First-principles data

According to r2SCAN+rVV10, NpAg2SrCl8 (P-1) has a magnitude of the Np spin magnetic moment with spin-orbit coupling of 2.72 Bohr magnetons and a net spin moment with SOC of 2.87 μB per formula unit.
At the r2SCAN+rVV10 level, CrCoRb2S4 (Fddd) shows a saturation magnetic polarisation Js of 0.057 T.